With DFT-HSE06, we obtain for Si4O7Te (Cm) a calculated direct band gap of 4.61 eV.
Calculations on PbSn$_{2}$I$_{6}$ (P$\bar{3}$1m) with DFT-HSE06 yield a calculated direct band gap of 2.61 eV, a ρ of 4.78 g/cm3 and an energy relative to the most stable decomposition products of 1 meV per atom.
Calculations on Mg$_{7}$Ni$_{4}$V$_{4}$O$_{17}$ (P$\bar{1}$) with DFT-HSE06 yield a calculated direct band gap of 3.05 eV and a ρ of 4.69 g/cm3.
Calculations on Sr2ScTaSi2O10 (P-1) with DFT-HSE06 yield a calculated direct band gap of 5.56 eV, a ρ of 4.93 g/cm3 and an energy relative to the most stable decomposition products of 11 meV per atom.
With DFT-HSE06, we obtain for AlAsO4 (P2/c) a calculated direct band gap of 4.68 eV and a calculated E$_{g}$^SOC of 4.68 eV.
Calculations on Ga7As3O18 (P-1) with DFT-r2SCAN yield a calculated direct band gap of 2.29 eV and a calculated E$_{g}$^SOC of 2.29 eV.
Calculations on Sr3MgTa2O9 (P21/c) with DFT-HSE06 yield a calculated direct band gap of 5.24 eV.
With DFT-HSE06, we obtain for TlDyTe2 (R-3m) (remark: 4f levels left out) a calculated direct band gap of 1.93 eV and a calculated E$_{g}$^SOC of 0.83 eV.
With DFT-HSE06, we obtain for RbCu$_{2}$TaSe$_{4}$ (Ama2) a calculated direct band gap of 2.61 eV and a calculated E$_{g}$^SOC of 2.56 eV.
With DFT-r2SCAN, we obtain for TlCa$_{2}$W$_{2}$ReO$_{12}$ (C2/c) a calculated direct band gap of 2.87 eV.
Calculations on TlSmSe$_{2}$ (R$\bar{3}$m) with DFT-HSE06 (remark: 4f levels left out) yield a calculated direct band gap of 2.51 eV and a calculated E$_{g}$^SOC of 1.75 eV.
With DFT-HSE06, we obtain for CuGaHfS3 (Cmcm) a calculated direct band gap of 1.44 eV.